CaF2-type nickel disilicide, neutral nickel vacancy, 24-atom simulation cell by WC => density of states within about 0.4 eV of the Fermi energy 0.292 states/eV per atom